When Gd3RhZn2 (P4/mmm) is calculated with PET-OMat-S (machine-learned potential), the elastic modulus C44 is 17.55 GPa, the Poisson's ratio (Voigt–Reuss–Hill average) is 0.356, the speed of sound (longitudinal, polycrystalline) is 3.190 km s⁻¹, the aggregate shear-wave velocity V_S is 1.509 km s⁻¹ and the elastic Debye temperature θ_D is 178.4 K.
We ran PET-MAD-S 1.6 (machine-learned potential) on Mg3BN3 (P4/mmm) and found that its elastic modulus C44 is 18.08 GPa, its Poisson's ratio (Voigt–Reuss–Hill average) is 0.315, its speed of sound (longitudinal, polycrystalline) is 8.151 km s⁻¹, its aggregate shear-wave velocity V_S is 4.239 km s⁻¹ and its elastic Debye temperature θ_D is 640.9 K.
We ran PET-OMat-S (machine-learned potential) on SrLaCo2N2 (P-4m2) and found that its elastic modulus C44 is 32.88 GPa, its Poisson's ratio (Voigt–Reuss–Hill average) is 0.317, its speed of sound (longitudinal, polycrystalline) is 5.395 km s⁻¹, its aggregate shear-wave velocity V_S is 2.793 km s⁻¹ and its elastic Debye temperature θ_D is 365.9 K.
We ran HSE06 on EuB2 (I4/mmm) (remark: not the ground state) and found that its elastic modulus C44 is -63.90 GPa and its maximum site-projected spin moment is 6.285 μB.
We ran PET-MAD-S 1.6 (machine-learned potential) on Mg2PtSn (P4/mmm) and found that its elastic modulus C44 is 14.36 GPa, its Poisson's ratio (Voigt–Reuss–Hill average) is 0.363, its speed of sound (longitudinal, polycrystalline) is 3.315 km s⁻¹, its aggregate shear-wave velocity V_S is 1.536 km s⁻¹ and its elastic Debye temperature θ_D is 192.3 K.
We ran HSE06 on AuCuZnAl (F-43m) and found that its elastic modulus C44 is 77.10 GPa and its Poisson's ratio (Voigt–Reuss–Hill average) is 0.387.
We ran PET-OMAD-S (machine-learned potential) on CaCu2Au3 (P6/mmm) and found that its elastic modulus C44 is 43.44 GPa, its Poisson's ratio (Voigt–Reuss–Hill average) is 0.332, its speed of sound (longitudinal, polycrystalline) is 3.822 km s⁻¹, its aggregate shear-wave velocity V_S is 1.916 km s⁻¹ and its elastic Debye temperature θ_D is 244.2 K.
We ran HSE06 on In2B2P3As (P-4m2) and found that its elastic modulus C44 is 41.06 GPa, its Poisson's ratio (Voigt–Reuss–Hill average) is 0.289, its estimated Vickers hardness (empirical correlation) is 7.360 GPa, its speed of sound (longitudinal, polycrystalline) is 5.875 km s⁻¹, its aggregate shear-wave velocity V_S is 3.198 km s⁻¹ and its elastic Debye temperature θ_D is 403.4 K.
We ran PET-MAD-S 1.6 (machine-learned potential) on Ca2PdH4 (I4/mmm) and found that its elastic modulus C44 is 23.14 GPa, its Poisson's ratio (Voigt–Reuss–Hill average) is 0.239, its speed of sound (longitudinal, polycrystalline) is 4.853 km s⁻¹, its aggregate shear-wave velocity V_S is 2.843 km s⁻¹ and its elastic Debye temperature θ_D is 405.7 K.
When La2CdSi (Pmmm) is calculated with MACE-MPA-0 (machine-learned potential) (remark: doubtful: it relaxed to a cell whose proportions differ from the given one's by over 8%), the elastic modulus C44 is 21.71 GPa, the Poisson's ratio (Voigt–Reuss–Hill average) is 0.347, the speed of sound (longitudinal, polycrystalline) is 3.500 km s⁻¹, the aggregate shear-wave velocity V_S is 1.693 km s⁻¹ and the elastic Debye temperature θ_D is 186.8 K.
When Ba6MoWO12 (R-3) is calculated with PET-OMat-S (machine-learned potential), the elastic modulus C44 is 20.19 GPa, the highest Γ-point phonon frequency of the simulation cell is 725.9 cm⁻¹, the E_mix (ref. Ba3MoO6 and Ba3WO6, both R-3) is 1.612 meV per atom, the Poisson's ratio (Voigt–Reuss–Hill average) is 0.359, the speed of sound (longitudinal, polycrystalline) is 4.483 km s⁻¹ and the aggregate shear-wave velocity V_S is 2.105 km s⁻¹.
We ran SevenNet-0 (machine-learned potential) on CuGePO (R3m) and found that its elastic modulus C44 is 20.45 GPa, its Poisson's ratio (Voigt–Reuss–Hill average) is 0.364, its speed of sound (longitudinal, polycrystalline) is 4.632 km s⁻¹, its aggregate shear-wave velocity V_S is 2.144 km s⁻¹ and its elastic Debye temperature θ_D is 288.6 K.
We ran PET-OMAD-S (machine-learned potential) on ZnGa4As4S (R3m) and found that its elastic modulus C44 is 31.70 GPa, its Poisson's ratio (Voigt–Reuss–Hill average) is 0.263, its speed of sound (longitudinal, polycrystalline) is 4.728 km s⁻¹, its aggregate shear-wave velocity V_S is 2.681 km s⁻¹ and its elastic Debye temperature θ_D is 316.3 K.
We ran PBEsol on BaCdS2 (R-3m) and found that its elastic modulus C44 is -0.93 GPa.
We ran SevenNet-l3i5 (machine-learned potential) on NaAgTe (P63/mmc) and found that its elastic modulus C44 is 7.50 GPa, its Poisson's ratio (Voigt–Reuss–Hill average) is 0.343, its speed of sound (longitudinal, polycrystalline) is 2.875 km s⁻¹, its aggregate shear-wave velocity V_S is 1.407 km s⁻¹ and its elastic Debye temperature θ_D is 156.7 K.
We ran PET-OMAD-S (machine-learned potential) on chalcopyrite CdSiAs2 (I-42d) and found that its elastic modulus C44 is 40.76 GPa, its highest Γ-point phonon frequency of the simulation cell is 378.3 cm⁻¹, its Poisson's ratio (Voigt–Reuss–Hill average) is 0.293, its speed of sound (longitudinal, polycrystalline) is 4.587 km s⁻¹, its aggregate shear-wave velocity V_S is 2.481 km s⁻¹ and its elastic Debye temperature θ_D is 286.8 K.
We ran PET-MAD-S 1.6 (machine-learned potential) on BaPbSe2 (R-3m) and found that its elastic modulus C44 is 35.95 GPa, its Poisson's ratio (Voigt–Reuss–Hill average) is 0.257, its speed of sound (longitudinal, polycrystalline) is 3.492 km s⁻¹, its aggregate shear-wave velocity V_S is 1.996 km s⁻¹ and its elastic Debye temperature θ_D is 206.2 K.
We ran r2SCAN+D3(BJ) on TaV2S5Se (P3m1) (remark: doubtful) and found that its elastic modulus C44 is 13.33 GPa and its Poisson's ratio (Voigt–Reuss–Hill average) is 0.238.
When Y6Mg2AlIn3 (I4mm) is calculated with PET-MAD-S 1.6 (machine-learned potential), the elastic modulus C44 is 45.71 GPa, the Poisson's ratio (Voigt–Reuss–Hill average) is 0.300, the speed of sound (longitudinal, polycrystalline) is 4.145 km s⁻¹, the aggregate shear-wave velocity V_S is 2.215 km s⁻¹ and the elastic Debye temperature θ_D is 247.5 K.
When Cd4SnS4Te (R3m) is calculated with PET-OMat-S (machine-learned potential), the elastic modulus C44 is 25.13 GPa, the Poisson's ratio (Voigt–Reuss–Hill average) is 0.327, the speed of sound (longitudinal, polycrystalline) is 3.856 km s⁻¹, the aggregate shear-wave velocity V_S is 1.954 km s⁻¹ and the elastic Debye temperature θ_D is 229.1 K.
When CuTlI4 (I-4) is calculated with PET-OMat-S+D3(BJ) (machine-learned potential), the elastic modulus C44 is 11.24 GPa, the Poisson's ratio (Voigt–Reuss–Hill average) is 0.267, the speed of sound (longitudinal, polycrystalline) is 2.057 km s⁻¹, the aggregate shear-wave velocity V_S is 1.159 km s⁻¹ and the elastic Debye temperature θ_D is 115.4 K.
We ran HSE06 on CaZnBr2 (R-3m) and found that its elastic modulus C44 is -0.06 GPa.
We ran PBEsol on SnGeSeTe (P4mm) and found that its elastic modulus C44 is 4.28 GPa and its Poisson's ratio (Voigt–Reuss–Hill average) is 0.308.
When TaZnAl2 (P4/mmm) is calculated with PET-OMAD-S (machine-learned potential), the elastic modulus C44 is 71.84 GPa, the Poisson's ratio (Voigt–Reuss–Hill average) is 0.284, the speed of sound (longitudinal, polycrystalline) is 4.964 km s⁻¹, the aggregate shear-wave velocity V_S is 2.727 km s⁻¹ and the elastic Debye temperature θ_D is 365.8 K.